- monoclinic HfO2 in P2_1/c, lanthanum replacing hafnium complexed with niobium replacing hafnium (LaHf–NbHf), charge +2, spin 1, about C1 symmetry, nucleus: La with 7 O at 2.31 to 2.43 Å, part of the defect, 4.3 Å from the atom with the most spin: HSE06 (remark: the isotropic part lacks core polarization) lanthanum-139 principal hyperfine constant closest to zero 45.9 MHz, principal ¹³⁹La hyperfine coupling of second-largest magnitude 53.3 MHz, largest-magnitude principal value of the ¹³⁹La hyperfine tensor 102 MHz
- wurtzite AlN, lithium replacing aluminum complexed with the hydrogen interstitial (Li_Al–H_i), charge 0, spin 1/2, about Cs symmetry, nucleus: H with 1 N at 1.01 Å and 1 Li at 1.83 Å, part of the defect, 2.77 Å from the atom with the most spin: r²SCAN on HSE06 geometries isotropic component of the ¹H hyperfine tensor 1.03 MHz, T(¹H) (A∥ = A_iso + 2T) 3.06 MHz, spin density integrated over the atom's Voronoi cell 0.003 electrons
- Al at the Σ9 symmetric tilt GB in fcc Rh with boundary plane (114) and tilt axis [1-10], substituting for Rh, 3.26 solute atoms per nm²: LAK + Landauer transport (remark: the same calculation in r2SCAN missed its lab check on pure metals' clean boundaries; may not be converged) increase in resistance-area product over the clean boundary 0.045 fΩ m², specific resistance 0.444 fΩ m², average electron reflection coefficient 51.5 %, Landauer conductance per unit cross-sectional area 1.159 ×10¹⁵ S/m²
- Nb4N3 in I4/mmm, magnesium hopping between interstitial positions: RPBE on r²SCAN geometries (remark: not checked against measurements) migration barrier within the (001) plane 2.36 eV, 3D migration barrier 2.91 eV, dissolution energy of Mg at the rate-limiting saddle point (reference: bulk magnesium) 8.99 eV
- Q³ α-cristobalite SiO2(101) surface (4.9 SiOH nm⁻²), band of the Si-O stretch of OH bonded to Si (mixed with the motion of the slab's own bonds; the higher in wavenumber of 2 such; 2 modes per cell) at the reacting site after the step O-SiMe3* + SiCl4 → O-SiCl3* + SiMe3Cl (earlier: SiMe3(NMe2) binds at O-H and loses NMe2 as HNMe2), 1.6 nm² cell: HSE06-D3(BJ) (remark: such values missed their lab check in r2SCAN+rVV10; the product may have lower forms) intensity-weighted band centre (harmonic) 991 1/cm
- the gas-phase protolysis Al(CH3CH(CH3)O)(CH3)2 + CH3C(O)OH → Al(CH3CH(CH3)O)(CH3C(O)O)(CH3) + CH4: ωB97M-V//ωB97X-D3(BJ) enthalpy of reaction at 298 K -212.5 kJ/mol, Gibbs free energy of the products relative to the reactants at 100 °C and 1 bar -190.2 kJ/mol, Gibbs free energy of the products relative to the reactants at 200 °C and 1 bar -184.3 kJ/mol, Gibbs free energy of the products relative to the reactants at 300 °C and 1 bar -178.4 kJ/mol, Gibbs free energy of the products relative to the reactants at 400 °C and 1 bar -172.4 kJ/mol
- first intermediate in the aqueous cleavage of the Si-O bond of Si(NH2)3-OSiH3 (a cluster model of silicon oxynitride) by H3PO4 with H3O⁺, 3 further explicit waters, etchant at 1 mol/L, its parts already together, associative path; at this point: adduct: B3LYP-D4/C-PCM silicon–oxygen separation along the bond to the leaving group 1.637 angstrom
- MgZn7Se8 in F-43m, B on Se's site, an ordered alloy, on the 16e site with 4 Zn neighbours at a mean 2.47 Å: HSE06 (remark: a charge may not be stable) zero-phonon transition energy for electron capture by the q = 0 defect 1.31 eV, lattice relaxation energy for electron capture by the 0 charge state 1.16 eV, average phonon energy for electron capture in charge state 0 15 meV, S (Huang–Rhys, lower bound) for e⁻ capture at q = 0 79.3, classical barrier for nonradiative electron capture in the 0 charge state 0.00 eV
- the reaction HCOOH* → HCO* + OH* on Mo(110) precovered with 7.1 CO per nm², 1.12 nm² cell: optB88-vdW//rev-vdW-DF2 (remark: the same calculation in rev-vdW-DF2 missed its lab check on clean surfaces' barriers; any barrier to entering the layer is left out) TS energy vs. gas-phase reactant -1.25 eV
- baddeleyite (ZrO2), indium replacing zirconium (InZr), charge +1, spin 1, about C1 symmetry, nucleus: O with 3 Zr at 2.10 to 2.17 Å and 1 O at 2.32 Å, 5.07 Å from the atom with the most spin: PBEsol on HSE06 geometries (remark: a lower, rearranged state exists) Fermi contact hyperfine coupling a_iso of ¹⁷O -15.4 MHz, ¹⁷O anisotropic HFCC A_aniso (A∥ = A_iso + 2A_aniso) -22.9 MHz, e²qQ/h for ¹⁷O -4.48 MHz, spin density integrated over the atom's Voronoi cell 0.300 electrons
- SiH2I2(ads) → SiHI2(ads) + H(ads) on Si-terminated NiSi2(111), PF3-precovered at 1.7 nm⁻², 1.15 nm² cell: RPBE//rev-vdW-DF2 (remark: any barrier to entering the layer is left out) TS energy vs. gas-phase reactant 0.96 eV
- O vacancy plus H close to the interface between monoclinic-phase HfO2(001) and amorphous SiO2, 2.0 Å into the amorphous SiO2 from interface 1: r2SCAN (remark: one site in one model; includes a wider rearrangement of the stack; not checked against measurements) binding energy Eb referenced to an isolated H atom, positive for a bound state, with the defect charge unchanged at +1 4.18 eV, binding energy (positive if bound) relative to a free H atom (Fermi level at mid-gap of monoclinic HfO2) 3.05 eV
- F/a-Al2O3 at 7.2 F atoms nm⁻², Cl atom (in Cl2HSi; bonded to Si; one of 2 alike) of reacted SiHCl3 (split into Cl2HSi (on O) and Cl (on Al)), coverage 0.90 per nm²: HSE06 ΔSCF on r²SCAN+rVV10 geometries (remark: its lab check passed, but had no case like this; one small patch, and a learned potential made the glass; the surface is metastable, as it has a lower form; other products may be lower) Cl 2p3/2 core-level binding energy (CLBE, from the surface's pre-adsorption vacuum level, aligned to one measured peak) 206.14 eV
- V_O in a-In-Ga-O (In:Ga = 2:1), 180-atom sample no. 1, Fermi level at the conduction band minimum, against ½O2: HISS (remark: a learned potential made the glass; not checked against measurements) ΔEf of the most stable configuration among the sites, q = +2 2.23 eV
- β-Si3N4(0001) with 6.0 NH2 and 6.0 NH per nm², band of the Si-N stretch of NH2 bonded to Si (mixed with the motion of the slab's own bonds; 6 modes per cell) at the reacting site after the step N-H* + MoF6 → N-MoF5* + HF, 1.5 nm² cell: rev-vdW-DF2 (remark: such values missed their lab check in r2SCAN+rVV10; other bonds also changed, which the equation doesn't show; the product may have lower forms) intensity-weighted band centre (harmonic) 842 1/cm
- an O vacancy in amorphous Ga-Zn oxide (Ga:Zn = 1:5), 150-atom sample no. 6, Fermi level at the conduction band minimum, against ½O2: r2SCAN (remark: a learned potential made the glass; not checked against measurements) ΔEf of the most stable configuration among the sites, q = +2 1.98 eV
- TaN in P-62m, rhodium replacing nitrogen (RhN): r2SCAN Rh Bader charge -1.22 e, magnetic moment on the Rh atom 0 Bohr magnetons, trace of the relaxation volume tensor 14.7 Å^3, d_min(Rh-Ta) 2.25 angstrom, d_min(Rh-N) 2.79 angstrom
- reaction of the HF2⁻ anion with Ti(OH)3–OTi(OH)3 (model compound for TiO2) that cleaves the Ti–O linkage in water, 2 further explicit waters, etchant at 1 mol/L, a path on which the metal first binds the new group: ωB97M-V/C-PCM//B3LYP-D4 (remark: this method missed its lab check; the change with temperature is unreliable; the metal has fewer neighbors than in many solids, so may react far more easily than its film; the metal may hold too few waters; ωB97M-V's barriers on metals are below measured ones; forms with a further bridge, which can be much lower, were left out) log10 of the pseudo-first-order Eyring rate constant per bond in s⁻¹ at 80 °C and 1 mol/L etchant 6.1
- gas-phase oxidative insertion of Rh(Me-amd)(CO)2 into PH3 to form RhH(Me-amd)(PH2)(CO)2, Me-amd: N,N'-dimethylacetamidinate: ωB97X-D3(BJ) Rh Hirshfeld charge (first reactant) 0.22 e, internuclear distance of the reacting P–H bond in the second reactant 1.42 angstrom, Mayer bond order of the reacting P-H bond in the second reactant 0.98, net atomic charge of P in the second reactant from Hirshfeld analysis 0.02 e
- the product complex of the gas-phase protolysis SiH2I2 + CH3C(O)OH → SiH2IOC(CH3)(O) + HI, singlet: PBE0-D3(BJ)//ωB97X-D3(BJ) (remark: not checked against measurements) enthalpy relative to the separated reactants at 298 K -9.9 kJ/mol
- clean GaAs(110) slab, surface As atom (bonded to 2 Ga, and to O of the adsorbate; 1.2 Å above the adsorbate-free surface's top heavy atom) beside intact adsorbed O2, coverage 0.74 per nm²: PBEsol ΔSCF on r²SCAN+rVV10 geometries (remark: its lab check passed, but had no case like this; a bond of the surface opens) As 3d5/2 binding energy shift relative to the substrate peak 0.73 eV
- a single Al adatom at an A step (with a square microfacet), with Mg in every second site of its edge, of Al(111): PBEsol (remark: the same calculation in r2SCAN+rVV10 missed its lab check on metal adatoms; the adatom is metastable, as it's lower once it enters or rearranges the surface; the added element's arrangement is assumed) adsorption energy at the step foot, relative to the free atom (negative = bound) -3.606 eV
- Al segregated to a substitutional site at the Σ5 (310)[001] STGB in fcc Cu, one Al atom per 0.20 nm² of boundary, pulled along its normal at 0 K with the lateral lattice held, 40-site bicrystal 3.6 Å across at its narrowest with boundaries 12 Å apart: RPBE (remark: not checked against measurements; a rearranged structure's, as its atoms slid first; usually a few % past an instability) theoretical strength σth (maximum normal stress in tension) 13.0 GPa
- tetragonal rutile SnO2, silver replacing tin (AgSn), net spin 0 μB at charge +1 and 1 μB at charge 0: r2SCAN (remark: such energies were too low in their lab check) vertical PL energy, conduction band electron captured by the defect at q = +1 0.73 eV, optical ionization energy (vertical) for hole detrapping from charge +1 1.05 eV